First-principles data

Fr5Br2Cl3 [#12]
functional: r²SCAN+rVV10
electrons per atom (filled shells, Br 4p): 5.8
band centre from the valence band top (filled shells, Br 4p): -0.29 eV
electrons per atom (filled shells, Cl 3p): 5.8
band centre from the valence band top (filled shells, Cl 3p): -0.43 eV